DFT results

Q: What does GGA-PBEsol give for hexagonal ordered Ta0.5Nb0.5N (11-20) (P-6m2, hexagonal) (film thickness 8.9 Å)?
A: The mean nearest-neighbour (NN) spacing is 2.102 Å, the film thickness t from the outermost nuclear positions is 7.341 Å and the separation of the closest pair of atoms is 2.001 Å.

Task: estimate the GGA-PBEsol result for rhombohedral Cd2NF (11-20) (R-3m, rhombohedral) (film thickness 3.5 Å).
Answer: mean nearest-neighbour (NN) spacing 2.205 Å, film thickness t from the outermost nuclear positions 1.629 Å and separation of the closest pair of atoms 2.176 Å

Task: estimate the GGA-PBEsol result for monoclinic WGeSi (010) (Cm, monoclinic) (film thickness 6.9 Å).
Answer: mean nearest-neighbour (NN) spacing 2.542 Å, film thickness t from the outermost nuclear positions 5.101 Å and separation of the closest pair of atoms 2.484 Å

Q: What does PBE+D3(BJ) give for a two-dimensional crystal of trigonal ZrPI (P3m1, trigonal) (2 ML)?
A: The mean nearest-neighbour (NN) spacing is 2.697 Å, the thickness between the outermost atoms is 9.615 Å and the average interlayer spacing is 6.323 Å.

Task: estimate the r²SCAN result for trigonal ordered In0.5Al0.5N (11-20) (P3m1, trigonal) (film thickness 8.3 Å).
Answer: mean nearest-neighbour (NN) spacing 1.943 Å, film thickness t from the outermost nuclear positions 7.300 Å and separation of the closest pair of atoms 1.765 Å

Task: estimate the GGA-PBE result for hexagonal FeSe (10-10) (P63mc, hexagonal) (film thickness 6.8 Å) (remark: not the ground state).
Answer: mean nearest-neighbour (NN) spacing 2.322 Å, film thickness t from the outermost nuclear positions 3.251 Å and separation of the closest pair of atoms 2.322 Å

Q: What does GGA-PBE give for hexagonal NbVN2 (11-20) (P-6m2, hexagonal) (film thickness 7.2 Å)?
A: The mean nearest-neighbour (NN) spacing is 2.032 Å, the film thickness t from the outermost nuclear positions is 5.730 Å and the separation of the closest pair of atoms is 1.911 Å.

Task: estimate the GGA-PBE result for orthorhombic ordered K0.5Li0.5AuS (010) (Amm2, orthorhombic) (film thickness 5.9 Å) (remark: doubtful: the cells may differ in a second way, such as a distortion that only some of them made, so their differences needn't come from the stated change).
Answer: mean nearest-neighbour (NN) spacing 2.469 Å, film thickness t from the outermost nuclear positions 3.594 Å and separation of the closest pair of atoms 2.328 Å

Q: What does GGA-PBEsol give for a (0001)-oriented film of Cu (about 8 Å thick, with palladium in place of the outermost copper)?
A: The mean nearest-neighbour (NN) spacing is 2.519 Å, the thickness between the outermost atoms is 6.426 Å and the distance from a substituent to the closest unsubstituted atom of the slab is 2.628 Å.

Task: estimate the GGA-PBE result for α-MnTe (11-20) (P63/mmc, hexagonal) (film thickness 8.4 Å) (remark: not the ground state).
Answer: mean nearest-neighbour (NN) spacing 2.768 Å, film thickness t from the outermost nuclear positions 6.973 Å and separation of the closest pair of atoms 2.739 Å

Q: What does GGA-PBE give for tetragonal TiNiCuZn (110) (P4mm, tetragonal) (film thickness 4.3 Å)?
A: The mean nearest-neighbour (NN) spacing is 2.455 Å, the film thickness t from the outermost nuclear positions is 2.634 Å and the separation of the closest pair of atoms is 2.341 Å.

Q: What does DFT-LDA give for the (110) surface of HfTi2N2O (I4mm) (4.3 Å film)?
A: The mean nearest-neighbour (NN) spacing is 2.076 Å, the film thickness t from the outermost nuclear positions is 2.412 Å and the separation of the closest pair of atoms is 2.022 Å.

Task: estimate the GGA-PBEsol result for monoclinic ordered Hf0.5Zr0.5O2 (010) (Pc, monoclinic) (film thickness 15.1 Å).
Answer: mean nearest-neighbour (NN) spacing 2.055 Å, film thickness t from the outermost nuclear positions 14.27 Å and separation of the closest pair of atoms 1.956 Å

Q: What does GGA-PBE give for PdCoO2 delafossite (10-10) (film thickness 5.8 Å)?
A: The mean nearest-neighbour (NN) spacing is 1.874 Å, the film thickness t from the outermost nuclear positions is 5.064 Å and the separation of the closest pair of atoms is 1.778 Å.

Task: estimate the GGA-PBEsol result for the (10-10) surface of LaPd2Zn (P63/mmc) (7.6 Å film).
Answer: mean nearest-neighbour (NN) spacing 2.658 Å, film thickness t from the outermost nuclear positions 6.158 Å and separation of the closest pair of atoms 2.560 Å

Q: What does GGA-PBEsol give for α-GeTe (11-20) (R3m, rhombohedral) (film thickness 8.3 Å)?
A: The mean nearest-neighbour (NN) spacing is 2.771 Å, the film thickness t from the outermost nuclear positions is 6.456 Å and the separation of the closest pair of atoms is 2.769 Å.

Q: What does GGA-PBEsol give for trigonal LiAuSn2 (10-10) (P-3m1, trigonal) (film thickness 11.3 Å)?
A: The mean nearest-neighbour (NN) spacing is 2.667 Å, the film thickness t from the outermost nuclear positions is 9.042 Å and the separation of the closest pair of atoms is 2.606 Å.

Task: estimate the r²SCAN result for orthorhombic PtNiGe2 (100) (Pmn21, orthorhombic) (film thickness 7.2 Å).
Answer: mean nearest-neighbour (NN) spacing 2.383 Å, film thickness t from the outermost nuclear positions 5.665 Å and separation of the closest pair of atoms 2.303 Å

Task: estimate the GGA-PBE result for monoclinic ordered Zr0.5Ti0.5O2 (001) (P2/c, monoclinic) (film thickness 10.3 Å).
Answer: mean nearest-neighbour (NN) spacing 1.940 Å, film thickness t from the outermost nuclear positions 8.775 Å and separation of the closest pair of atoms 1.795 Å

Task: estimate the GGA-PBE result for tetragonal Cs5Sr2BiSb2 (100) (I4mm, tetragonal) (film thickness 6.0 Å).
Answer: mean nearest-neighbour (NN) spacing 3.635 Å and separation of the closest pair of atoms 3.266 Å

Task: estimate the GGA-PBE result for orthorhombic PtPdGe2 (010) (Pmc21, orthorhombic) (film thickness 12.5 Å).
Answer: mean nearest-neighbour (NN) spacing 2.494 Å, film thickness t from the outermost nuclear positions 11.19 Å and separation of the closest pair of atoms 2.458 Å

Q: What does PBE+D3(BJ) give for a two-dimensional crystal of rhombohedral ordered In0.5Ga0.5S0.5Se0.5 (R3m, rhombohedral) (3 ML)?
A: The mean nearest-neighbour (NN) spacing is 2.513 Å, the thickness between the outermost atoms is 21.06 Å and the average interlayer spacing is 8.008 Å.

Q: What does PBE+D3(BJ) give for a sheet of 1T-TaS2 (P-3m1) (4 layers)?
A: The mean nearest-neighbour (NN) spacing is 2.468 Å, the thickness between the outermost atoms is 20.48 Å and the average interlayer spacing is 5.795 Å.

Q: What does GGA-PBEsol give for trigonal SnCd2Se2Te (11-20) (P3m1, trigonal) (film thickness 4.2 Å)?
A: The mean nearest-neighbour (NN) spacing is 2.631 Å, the film thickness t from the outermost nuclear positions is 3.035 Å and the separation of the closest pair of atoms is 2.531 Å.